Simulation summary

Calculations on ordered AlAs₀.₅Sb₀.₅ [P4̄m2] with GGA-PBE yield a CBM effective mass of 0.11 mₑ.
With revPBE+D3(BJ), we obtain for ordered Cd₀.₂₅Zn₀.₇₅S [P3m1] (applied [0001]–[112̄0] shear of +2.25%) a CBM effective mass of 0.17 mₑ.